DFT results

rhombohedral CaCu3TiTc3O12 (R-3) was studied in r2SCAN+U, where its V/N equals 10.4 Å³/atom.
Li6Mg6GaAlP8 (I-4m2) was studied in r2SCANh, where its total magnetic moment per atom equals 0.00 μB per atom.